{"formula": "an O vacancy in amorphous In-Ga-Zn oxide (In:Ga:Zn = 3:1:2)", "case": "168-atom sample no. 6, Fermi level at the conduction band minimum, against ½O2", "xc": "HSE06 (relaxed in HSE06)", "remark": "a learned potential made the glass; not checked against measurements; corrected for the glass's own relaxation; a lower path may be missing", "E_form,min + E_mig (long-range), charge +2 [eV]": 3.10}
{"formula": "a-In-Ga-O (In:Ga = 3:1) containing an H_i defect", "case": "180-atom model no. 4, EF = E_CBM, chemical potential from ½H₂", "xc": "DD-PBE0", "remark": "a learned potential made the glass; the activation energy is too high, to judge by measurements", "E_form,min + E_mig (long-range), charge +1 [eV]": 0.28}
{"formula": "V_O in a-Ga-Zn-O (Ga:Zn = 1:1)", "case": "162-atom model no. 2, EF = E_CBM, chemical potential from ½O₂", "xc": "DFT-r2SCAN", "remark": "a learned potential made the glass; not checked against measurements; corrected for the glass's own relaxation", "E_form,min + E_mig (long-range), charge +2 [eV]": 4.14}
{"formula": "oxygen vacancy in amorphous In–Ga–Zn–O (In:Ga:Zn = 4:2:3)", "case": "168-atom model no. 3, EF = E_CBM, chemical potential from ½O₂", "xc": "DD-PBE0", "remark": "a learned potential made the glass; not checked against measurements; corrected for the glass's own relaxation", "E_form,min + E_mig (long-range), charge +2 [eV]": 4.05}
{"formula": "V_O in a-In-Zn-O (In:Zn = 2:1)", "case": "168-atom model no. 6, EF = E_CBM, chemical potential from ½O₂", "xc": "DFT-r2SCAN", "remark": "a learned potential made the glass; not checked against measurements", "E_form,min + E_mig (long-range), charge +2 [eV]": 2.43}
{"formula": "interstitial hydrogen in low-density amorphous InGaZnO₄ (5.53 g/cm³)", "case": "168-atom model no. 2, EF = E_CBM, chemical potential from ½H₂", "xc": "DD-PBE0", "remark": "a learned potential made the glass; the activation energy is too high, to judge by measurements; the highest saddle's energy is only estimated", "E_form,min + E_mig (long-range), charge +1 [eV]": 0.86}
{"formula": "oxygen vacancy in amorphous In–Ga–Zn–O (In:Ga:Zn = 3:2:1)", "case": "174-atom model no. 2, EF = E_CBM, chemical potential from ½O₂", "xc": "DFT-HSE06", "remark": "a learned potential made the glass; not checked against measurements; the highest saddle's energy is only estimated; corrected for the glass's own relaxation", "E_form,min + E_mig (long-range), charge +2 [eV]": 3.04}
{"formula": "a-In₂O₃ with interstitial H", "case": "180-atom model no. 4, EF = E_CBM, chemical potential from ½H₂", "xc": "DFT-HSE06", "remark": "a learned potential made the glass; the activation energy is too high, to judge by measurements", "E_form,min + E_mig (long-range), charge +1 [eV]": -0.35}